Simulation summary

| crystal | symmetry | case | theory | remark | work function [eV] | lab value |
|---|---|---|---|---|---|---|
| Hf$_2$SiAsTe$_2$ | P$\bar{4}$m2 | atomically thin sheet, 1 layer | GGA-PBEsol | - | 4.7 | - |
| CoCuAl | P21/m | (100) surface, 15.4 Å film | r2SCAN+rVV10 | doubtful: the cells may be in different spin or electronic states, so their differences needn't come from the stated change | 4.5 | - |
| TaLaSi$_3$(11$\bar{2}$0) surface | P6$_3$/mmc | 6.2 Å film | HSEsol+SOC | - | 4.6 | - |
| Ag$_3$Zr$_4$(1 0 0) surface | I4/mmm | 5.0 Å film | r2SCAN+SOC | - | 3.5 | - |
| SnAu$_2$Mg$_4$(10$\bar{1}$1) surface | R$\bar{3}$m | 11.9 Å film | HSE | - | 3.6 | - |
| AuRhFe$_2$(1 0 0) surface | I4/mmm | 3.8 Å film | r²SCAN | doubtful: this method may have relaxed the cell to another structure than the given one | 4.5 | - |
| IrHfGe(1 0 0) surface | Pnma | 12.9 Å film | r²SCAN | - | 3.2 | - |
| AuZrGe$_2$(1 0 1) surface | P4/nmm | 14.4 Å film | HSE | - | 4.9 | - |
| InCo$_2$Hf$_2$ | - | film, in (100) orientation,, about 7 Å thick (on the ordered crystal's own axes) | HSEsol | - | 3.6 | - |
| RhYMg(10$\bar{1}$0) surface | P$\bar{6}$2m | 18.8 Å film | r²SCAN | - | 3.0 | - |
| MgBa(1 1 0) surface | P4/mmm | 12.2 Å film | rMS-RPBEl | - | 2.3 | - |
| Co$_4$WTa(10$\bar{1}$0) surface | P$\bar{3}$m1 | 12.1 Å film | r²SCAN | - | 4.3 | - |
| Nb$_2$CN(11$\bar{2}$0) surface | P$\bar{6}$m2 | 6.0 Å film | GGA-PBEsol | - | 4.0 | - |
| Sc3Pt2Ga3 | P-62m | (10-10) surface, 12.2 Å film | optB88-vdW | - | 3.9 | - |
| epsilon1-copper germanide(1 0 0) surface | Pmmn | 8.3 Å film | GGA-PBEsol | - | 4.8 | Cu3Ge (ε1, orthorhombic, Pmmn): work function = 4.47 eV (film, epitaxial on c-plane sapphire, average, calibrated against HOPG, KPFM) |
| Y3Zn2Si4 | C2/m | (010) surface, 8.1 Å film | optB88-vdW | - | 4.3 | - |
| Mo4GaGeC2 | P-6m2 | (11-20) surface, 4.6 Å film | GGA-PBEsol | - | 4.2 | - |
| Al$_2$PAs(11$\bar{2}$0) surface | R$\bar{3}$m | 9.0 Å film | r²SCAN | - | 4.7 | - |
| Ta$_2$PtSe$_6$ | C2/m | atomically thin sheet, 2 layers | HISS | doubtful | 5.3 | - |
| Ir8Pd | I4/mmm | (001) surface, 5.7 Å film | r²SCAN | - | 5.4 | - |
| W$_4$Ta$_2$Ti(0 0 1) surface | C2/m | 14.2 Å film | r²SCAN | - | 4.1 | - |
| C14 Laves phase Ni$_2$U(10$\bar{1}$0) surface | - | 4.2 Å film | r²SCAN | - | 3.7 | - |
| Al$_3$RuNb$_2$(10$\bar{1}$0) surface | P6$_3$/mmc | 4.5 Å film | r2SCAN+SOC | - | 3.8 | - |
| InPd$_2$Y$_2$(1 0 0) surface | P4/mbm | 15.3 Å film | optB86b-vdW | - | 3.5 | - |
| WTaS$_3$Se | - | atomically thin sheet | r2SCAN+SOC | doubtful | 5.6 | - |
| Ag$_2$SrSbAs(1 0 0) surface | P4/nmm | 6.9 Å film | r²SCAN | - | 4.3 | - |
| Pt$_2$W(0 0 1) surface | Cmcm | 11.3 Å film | WC | - | 5.4 | - |
| Ru$_2$LaSiAs(1 0 0) surface | I4mm | 6.3 Å film | SG4 | - | 3.9 | - |
| MoRh2 | Pnma | (100) surface, 4.7 Å film | HSE | - | 4.7 | - |
| La2Pd2Sn | - | (100) film, about 12 Å thick (on the ordered crystal's own axes), with Y for the outermost La | HSE | - | 3.1 | - |
| gallium antimonide (GaSb) | - | film, in (100) orientation,, about 14 Å thick, with Bi for the outermost Sb | rSCAN | - | 4.3 | - |
| Ni$_4$CoFe$_2$(1 1 0) surface | I4/mmm | 3.5 Å film | GGA-PBEsol | - | 4.9 | - |